We ran rev-vdW-DF2 on monoclinic AsFCl2 (No. 8) (pressure: 4 GPa) and found that its volume is 20.4 Å³/atom.
When Pd7Sn3 (C2/m) is calculated with DFT (r2SCAN), the shortest distance from Sn to its first shell of neighbours is 2.686 Å and the longest distance from Sn to its first shell of neighbours is 3.389 Å.